First-principles data

crystal  symmetry  system  method  result
HfZrAs  Pnma, No. 62  hydrogen interstitial  r²SCAN  E_bind (single H interstitial) 0.74 eV; volume change on inserting one H atom 2.5 Å3; net cell magnetic moment change ΔM for one added H atom 0.00 Bohr magnetons
Ta3SiTe6  Pnma  scheme: MBD-FI, parts: layers  HSE06 without dispersion (on r2SCAN+rVV10's structures)  exfoliation energy E_exf at the HSE06 level with no vdW term 1.5 meV Å⁻²
AgHg2GaS4  I-42m  -  r2SCAN+rVV10  cell volume per atom 23.4 Å³ per atom
Ti2Mo2C3  C2/m  (31-1) surface  r²SCAN  r²SCAN adsorption energy of O -1.67 eV; r²SCAN adsorption energy of C 0.53 eV; E_ads(C) − E_ads(O) (r2SCAN) 2.20 eV